Simulation summary

Hf2Nb2Zn (I4/mmm) was studied in PET-OMAD-S (machine-learned potential), where its elastic stiffness coefficient c44 equals 38.13 GPa, its polycrystalline Poisson's ratio ν (Hill average) equals 0.366, its longitudinal wave speed cL in a polycrystal equals 3.815 km/s, its transverse wave speed cT in a polycrystalline solid equals 1.756 km/s and its θD from the mean sound velocity equals 223.4 K.
Within PBEsol, AsP3 (R3) is found to have an elastic stiffness coefficient c44 of 43.51 GPa, a polycrystalline Poisson's ratio ν (Hill average) of 0.292, a longitudinal wave speed cL in a polycrystal of 4.408 km/s, a transverse wave speed cT in a polycrystalline solid of 2.390 km/s and a θD from the mean sound velocity of 295.4 K.
hexagonal CsLaTe2 (P63/mmc) was studied in SevenNet-0 (machine-learned potential), where its elastic stiffness coefficient c44 equals 7.61 GPa and its polycrystalline Poisson's ratio ν (Hill average) equals 0.314.
Within PET-OMAD-S (machine-learned potential), tetragonal ordered In0.6Ga0.4P (I-4m2) is found to have an elastic stiffness coefficient c44 of 45.08 GPa, a polycrystalline Poisson's ratio ν (Hill average) of 0.287, a Vickers hardness predicted by an empirical model of 5.217 GPa, a longitudinal wave speed cL in a polycrystal of 5.034 km/s, a transverse wave speed cT in a polycrystalline solid of 2.750 km/s and a θD from the mean sound velocity of 320.1 K.
Within SevenNet-0 (machine-learned potential), tetragonal VMo4Si10 (I4/mmm) is found to have an elastic stiffness coefficient c44 of 52.68 GPa and a polycrystalline Poisson's ratio ν (Hill average) of 0.365.
Within PET-OMat-S (machine-learned potential), hexagonal Zr2TiN (P63/mmc) is found to have an elastic stiffness coefficient c44 of 44.67 GPa, a polycrystalline Poisson's ratio ν (Hill average) of 0.281, a longitudinal wave speed cL in a polycrystal of 5.810 km/s, a transverse wave speed cT in a polycrystalline solid of 3.208 km/s and a θD from the mean sound velocity of 414.4 K.
Within PET-OMat-S (machine-learned potential), tetragonal RuPtNi2Al2 (P4mm) is found to have an elastic stiffness coefficient c44 of 128.6 GPa, a polycrystalline Poisson's ratio ν (Hill average) of 0.338, a longitudinal wave speed cL in a polycrystal of 5.293 km/s, a transverse wave speed cT in a polycrystalline solid of 2.616 km/s and a θD from the mean sound velocity of 372.6 K.
Within EAM (force field), Pt5NiCu4 (P4/mmm) is found to have an elastic stiffness coefficient c44 of 83.03 GPa, a polycrystalline Poisson's ratio ν (Hill average) of 0.376, a longitudinal wave speed cL in a polycrystal of 4.007 km/s, a transverse wave speed cT in a polycrystalline solid of 1.784 km/s and a θD from the mean sound velocity of 256.6 K.
Sc3Mo4 (I4/mmm) was studied in MACE-MPA-0 (machine-learned potential), where its elastic stiffness coefficient c44 equals 46.56 GPa, its polycrystalline Poisson's ratio ν (Hill average) equals 0.291, its longitudinal wave speed cL in a polycrystal equals 5.271 km/s, its transverse wave speed cT in a polycrystalline solid equals 2.861 km/s and its θD from the mean sound velocity equals 359.4 K.
hexagonal Ca2Cu3Al (P63/mmc) was studied in PET-MAD-S 1.6 (machine-learned potential), where its elastic stiffness coefficient c44 equals 21.33 GPa, its highest Γ-point phonon frequency of the simulation cell equals 260.8 cm-1, its polycrystalline Poisson's ratio ν (Hill average) equals 0.304, its longitudinal wave speed cL in a polycrystal equals 4.529 km/s, its transverse wave speed cT in a polycrystalline solid equals 2.403 km/s and its θD from the mean sound velocity equals 304.6 K.
Within BEEF-vdW, rhombohedral Ag2RuBr6 (R-3) is found to have an elastic stiffness coefficient c44 of 3.53 GPa, a maximum site-projected spin moment of 1.218 μ_B and a polycrystalline Poisson's ratio ν (Hill average) of 0.318.
tetragonal LaRuCoB2 (I-4m2) was studied in MACE-MPA-0 (machine-learned potential), where its elastic stiffness coefficient c44 equals 30.48 GPa, its polycrystalline Poisson's ratio ν (Hill average) equals 0.281, its longitudinal wave speed cL in a polycrystal equals 4.728 km/s, its transverse wave speed cT in a polycrystalline solid equals 2.607 km/s and its θD from the mean sound velocity equals 354.6 K.
Co5Pd (P-3m1) was studied in EAM (force field), where its elastic stiffness coefficient c44 equals 58.32 GPa and its polycrystalline Poisson's ratio ν (Hill average) equals 0.352.
tetragonal Zr4CuAs (P4/mcc) was studied in MACE-MPA-0 (machine-learned potential), where its elastic stiffness coefficient c44 equals 53.35 GPa, its polycrystalline Poisson's ratio ν (Hill average) equals 0.325, its longitudinal wave speed cL in a polycrystal equals 5.014 km/s, its transverse wave speed cT in a polycrystalline solid equals 2.556 km/s and its θD from the mean sound velocity equals 316.0 K.
tetragonal CaWO4 (I41/a) was studied in r2SCAN, where its elastic stiffness coefficient c44 equals 34.13 GPa, its polycrystalline Poisson's ratio ν (Hill average) equals 0.305, its longitudinal wave speed cL in a polycrystal equals 4.721 km/s, its transverse wave speed cT in a polycrystalline solid equals 2.498 km/s and its θD from the mean sound velocity equals 352.8 K. When it is measured, the C44 is 33.7 GPa (scheelite, single crystal, 298 K), the Poisson's ratio is 0.299 (tetragonal, 293 K, Hill average of single-crystal elastic constants), the longitudinal speed of sound is 4.616 km/s (tetragonal, 293 K, Hill average of single-crystal elastic constants), the transverse speed of sound is 2.465 km/s (tetragonal, 295 K, Hill average of single-crystal elastic constants) and the Debye temperature is 348.1 K (tetragonal, 295 K, from elastic constants, Hill average of single-crystal elastic constants).
NaSrLaF6 (P3) was studied in SevenNet-0 (machine-learned potential), where its elastic stiffness coefficient c44 equals 34.99 GPa and its polycrystalline Poisson's ratio ν (Hill average) equals 0.283.
Ni2Cu7 (P-31m) was studied in PET-OMat-S (machine-learned potential), where its elastic stiffness coefficient c44 equals 51.56 GPa, its polycrystalline Poisson's ratio ν (Hill average) equals 0.328, its longitudinal wave speed cL in a polycrystal equals 5.145 km/s, its transverse wave speed cT in a polycrystalline solid equals 2.601 km/s and its θD from the mean sound velocity equals 384.6 K.
Within PET-MAD-S 1.6 (machine-learned potential), tetragonal Ti8In (I4/mmm) is found to have an elastic stiffness coefficient c44 of 77.45 GPa, a polycrystalline Poisson's ratio ν (Hill average) of 0.298, a longitudinal wave speed cL in a polycrystal of 5.606 km/s, a transverse wave speed cT in a polycrystalline solid of 3.005 km/s and a θD from the mean sound velocity of 383.0 K.
SrPd2InSi (P4/nmm) was studied in PET-OMat-S (machine-learned potential), where its elastic stiffness coefficient c44 equals 32.43 GPa and its polycrystalline Poisson's ratio ν (Hill average) equals 0.348.
tetragonal LaZnGe (I-4m2) was studied in MACE-MPA-0 (machine-learned potential), where its elastic stiffness coefficient c44 equals 46.70 GPa, its polycrystalline Poisson's ratio ν (Hill average) equals 0.224, its longitudinal wave speed cL in a polycrystal equals 4.386 km/s, its transverse wave speed cT in a polycrystalline solid equals 2.615 km/s and its θD from the mean sound velocity equals 301.1 K.
Within PET-OMAD-S (machine-learned potential), tetragonal Ag2CuInS4 (I-4) is found to have an elastic stiffness coefficient c44 of 16.56 GPa and a polycrystalline Poisson's ratio ν (Hill average) of 0.431.
hexagonal FeCo7 (P-6m2) was studied in PET-OMat-S (machine-learned potential), where its elastic stiffness coefficient c44 equals 72.75 GPa, its polycrystalline Poisson's ratio ν (Hill average) equals 0.231, its longitudinal wave speed cL in a polycrystal equals 5.156 km/s, its transverse wave speed cT in a polycrystalline solid equals 3.050 km/s and its θD from the mean sound velocity equals 455.3 K.
Within PET-OMat-S (machine-learned potential), tetragonal HfNbSn (I4/mmm) is found to have an elastic stiffness coefficient c44 of 28.25 GPa and a polycrystalline Poisson's ratio ν (Hill average) of 0.379.
Ba2Au5SbAs2 (P-4m2) was studied in PET-OMat-S (machine-learned potential), where its elastic stiffness coefficient c44 equals 13.74 GPa, its highest Γ-point phonon frequency of the simulation cell equals 151.9 cm-1, its polycrystalline Poisson's ratio ν (Hill average) equals 0.410, its longitudinal wave speed cL in a polycrystal equals 2.741 km/s, its transverse wave speed cT in a polycrystalline solid equals 1.068 km/s and its θD from the mean sound velocity equals 121.6 K.
Within Stillinger-Weber (force field), rhombohedral Zn5SSe3Te (R3m) is found to have an elastic stiffness coefficient c44 of 26.87 GPa, a polycrystalline Poisson's ratio ν (Hill average) of 0.319, a longitudinal wave speed cL in a polycrystal of 4.945 km/s, a transverse wave speed cT in a polycrystalline solid of 2.548 km/s and a θD from the mean sound velocity of 296.5 K.
hexagonal LaMn3Ge2 (P63/mmc) was studied in r2SCAN (remark: doubtful), where its elastic stiffness coefficient c44 equals 29.64 GPa, its polycrystalline Poisson's ratio ν (Hill average) equals 0.311, its longitudinal wave speed cL in a polycrystal equals 3.978 km/s, its transverse wave speed cT in a polycrystalline solid equals 2.083 km/s and its θD from the mean sound velocity equals 259.8 K.
tetragonal Hf2CrIn (P4/mmm) was studied in PET-OMat-S (machine-learned potential), where its elastic stiffness coefficient c44 equals 46.54 GPa, its polycrystalline Poisson's ratio ν (Hill average) equals 0.350, its longitudinal wave speed cL in a polycrystal equals 3.697 km/s, its transverse wave speed cT in a polycrystalline solid equals 1.777 km/s and its θD from the mean sound velocity equals 221.7 K.
tetragonal Cu2ZnBr4 (I-42m) was studied in MACE-MPA-0 (machine-learned potential), where its elastic stiffness coefficient c44 equals 14.42 GPa, its polycrystalline Poisson's ratio ν (Hill average) equals 0.263, its longitudinal wave speed cL in a polycrystal equals 2.704 km/s, its transverse wave speed cT in a polycrystalline solid equals 1.535 km/s and its θD from the mean sound velocity equals 169.1 K.
rhombohedral CoPt2Ni2 (R3m) was studied in EAM (force field), where its elastic stiffness coefficient c44 equals 60.47 GPa, its polycrystalline Poisson's ratio ν (Hill average) equals 0.353, its longitudinal wave speed cL in a polycrystal equals 4.268 km/s, its transverse wave speed cT in a polycrystalline solid equals 2.032 km/s and its θD from the mean sound velocity equals 291.6 K.
Within PET-OMat-S (machine-learned potential), rhombohedral Al2MoW4 (R-3m) is found to have an elastic stiffness coefficient c44 of 55.49 GPa, a highest Γ-point phonon frequency of the simulation cell of 311.9 cm-1, an Al2W5–Al2Mo5 mixing energy (R-3m endmembers as reference) of -19.57 meV per atom, a polycrystalline Poisson's ratio ν (Hill average) of 0.336, a longitudinal wave speed cL in a polycrystal of 4.885 km/s and a transverse wave speed cT in a polycrystalline solid of 2.430 km/s.
Within MACE-MPA-0 (machine-learned potential), tetragonal Co4Pt5Cu (P4/mmm) is found to have an elastic stiffness coefficient c44 of 121.8 GPa and a polycrystalline Poisson's ratio ν (Hill average) of 0.306.
tetragonal CdHg4S2Se3 (I-4m2) was studied in PBEsol, where its elastic stiffness coefficient c44 equals 22.75 GPa, its polycrystalline Poisson's ratio ν (Hill average) equals 0.375, its longitudinal wave speed cL in a polycrystal equals 3.193 km/s, its transverse wave speed cT in a polycrystalline solid equals 1.429 km/s and its θD from the mean sound velocity equals 159.1 K.